Computed values

We ran ωB97M-V//r2SCAN+rVV10 on amorphous SiO2 bearing 4.1 Si-CH3 per nm², with adsorbed CO (0.69 intact molecules per nm²) (remark: not checked against measurements; one small patch, and a learned potential made the glass) and found that its adsorbate binding energy E_b (more negative = stronger binding) is -0.22 eV.